First-principles data

| compound | space group | theory | remark | result |
|---|---|---|---|---|
| NiPd5Hg4 | P4/m | DFT-r2SCAN | the magnetic order is undecided | max. atomic moment 0.93 μ_B; spontaneous magnetization 0.07 T; absolute value of the spin polarization at EF 38 %; min(E_non-FM) − EFM 0.0 meV per magnetic atom |
| CaNi2H2 | I4/mmm, no. 139 | DFT-r2SCAN | the magnetic order is undecided | max. atomic moment 0.91 μ_B; spontaneous magnetization 0.23 T; absolute value of the spin polarization at EF 71 %; min(E_non-FM) − EFM 0.0 meV per magnetic atom |
| Ba2MoN2 | I-4, no. 82 | DFT-r2SCAN | the magnetic order is undecided | max. atomic moment 0.11 μ_B; spontaneous magnetization 0.01 T; absolute value of the spin polarization at EF 19 % |
| CoTa2S6 | Pm, no. 6 | r2SCAN+rVV10 | - | max. atomic moment 0.32 μ_B; spontaneous magnetization 0.00 T; min(E_non-FM) − EFM -32 meV per magnetic atom |